zircon (O4SiZr), vacancy-aluminum pair (V_O–Al_Si), charge +1, atom: Zr with 7 O at 2.02 to 2.28 Å, 2.3 Å from the defect by PBEsol ΔSCF on r2SCAN geometries (remark: such values missed their lab check, which had only other elements) → Zr 3d BE shift vs. pristine crystal 0.50 eV